| formula | space group | system | theory | result |
|---|---|---|---|---|
| Ti4VGe3 | C2/c | substitutional Mo on the vanadium site, substituted fraction x = 1/4 | DFT-r2SCAN | density of states N(E) averaged over approximately E_F ± 0.4 eV 0.758 states/eV per atom |
| Hf2AsP | P6_3/mmc | neutral antisite As on the P sublattice, supercell of 32 atoms | DFT-HSE06 | density of states N(E) averaged over approximately E_F ± 0.4 eV 0.204 states/eV per atom |
| Nb3N | Pnma | - | DFT-PBEsol | density of states N(E) averaged over approximately E_F ± 0.4 eV 0.529 states/eV per atom |
| HfZrCTe | P-3m1 | W substituting for Hf, 1 in 8 | DFT (LDA) | density of states N(E) averaged over approximately E_F ± 0.4 eV 0.297 states/eV per atom |
| ZrTiSe4 | P2/m | substitutional Rh on the Ti site, 25% Rh doping | optB88-vdW | density of states N(E) averaged over approximately E_F ± 0.4 eV 0.274 states/eV per atom |
| Hf4TaSe10 | P-3m1 | neutral F at an interstitial site, supercell of 45 atoms | rVV10 | density of states N(E) averaged over approximately E_F ± 0.4 eV 0.256 states/eV per atom |
| cubic perovskite BaMoO3 | - | - | MGGAC | density of states N(E) averaged over approximately E_F ± 0.4 eV 0.415 states/eV per atom |
| Y10In3Te3 | P-62m | - | BEEF-vdW | density of states N(E) averaged over approximately E_F ± 0.4 eV 0.832 states/eV per atom |
| Mo5CuAl2 | P-4m2 | neutral Al vacancy, supercell of 32 atoms | r²SCAN+SOC | density of states N(E) averaged over approximately E_F ± 0.4 eV 0.616 states/eV per atom |
| W2FeB2 | P4/mbm | - | MS-PBEl | density of states N(E) averaged over approximately E_F ± 0.4 eV 0.407 states/eV per atom; spin polarization P close to the Fermi level -12.60 %; largest on-site spin moment 1.723 Bohr magnetons |
| Ag12Zn3Al | P4/mmm | neutral C at an interstitial site, supercell of 32 atoms | DFT-PBEsol | density of states N(E) averaged over approximately E_F ± 0.4 eV 0.272 states/eV per atom |
| Y8As3Te4Se | R-3m | neutral Te vacancy (site 2 of 2), supercell of 32 atoms | DFT-r2SCAN | density of states N(E) averaged over approximately E_F ± 0.4 eV 0.398 states/eV per atom |
| SrAg5Al7 | Imm2 | Pd substituting for Ag (12-fold site), 10% Pd | DFT-r2SCAN | density of states N(E) averaged over approximately E_F ± 0.4 eV 0.253 states/eV per atom |
| YbBi2O4I | P4/mmm | - | HSEsol | density of states N(E) averaged over approximately E_F ± 0.4 eV 0.432 states/eV per atom |
| VIr2Al8 | Immm | substitutional Si on the Al site (next to 7 Al, 3 Ir and 1 V), substituted fraction x = 1/32 | DFT-HSE06 | density of states N(E) averaged over approximately E_F ± 0.4 eV 0.109 states/eV per atom |
| TiPt4Se8Te2 | P3m1 | - | DFT-PBEsol | density of states N(E) averaged over approximately E_F ± 0.4 eV 0.420 states/eV per atom; largest on-site spin moment 0.000 Bohr magnetons |